Computed values

Crystal  Space group  Theory  net magnetization [Bohr magnetons per atom]
PbFeGe3O7(OH)2·H2O  P21/m  r2SCAN+U  0.00
Zr$_3$Co$_2$Zn  P4/mmm, tetragonal  r2SCAN  0.00
MnSnO(PO4)  P-1  r2SCAN+U  0.00
K2NiF4-type K$_2$FeF$_4$  -  r2SCAN+U  0.00
MnPdAu$_2$  P4/mmm, tetragonal  r2SCAN  1.11
Cr$_2$GeVSe$_6$  R3, rhombohedral  r2SCAN  0.76
MnCu$_5$Ga$_2$  P4/mmm, tetragonal  r2SCAN  0.00
La$_3$GaC  C2/m, monoclinic  r2SCAN  0.10
ZrNi$_4$Au  F-43m, cubic  r2SCAN  0.10
LaCrN$_2$  Cmce, orthorhombic  r2SCAN  0.00
NiGaO$_3$  P-1, triclinic  r2SCAN+U  0.00
Sc$_2$Cu$_2$Zn  Immm, orthorhombic  r2SCAN  0.04